First-principles data

crystal & system & theory & remark & result \\
\hline
Ge(100)-p(2×2) + 7.8 Br/nm², adsorbed on the bare buckled-dimer surface & 1.28 nm² surface cell & r2SCAN+rVV10 & a rebuilt layer, which a real surface needn't reach; from a provisional projection & pre-modification mean ICOHP of intact back bonds to Ge for lifted surface Ge coordinated by 2 added Br -4.64 eV; average ICOHP of the intact back bonds to Ge after modification, for a lifted surface Ge atom bonded to 2 added Br -4.64 eV \\
slab of Si$_{0.5}$Ge$_{0.5}$(100)-(2×1) with each dimer atom's dangling bond saturated by one Cl and a further 1.6 O atoms adsorbed per nm² & 1.23 nm² surface cell & r2SCAN+rVV10 & a rebuilt layer, which a real surface needn't reach; from a provisional projection; one random arrangement of the alloy & pre-modification mean ICOHP of the Ge-Ge back bonds that survive, at surface Ge that becomes bonded to 1 added O -5.17 eV; mean ICOHP per intact Ge–Ge back bond in the modified surface, surface Ge carrying 1 added O -5.34 eV \\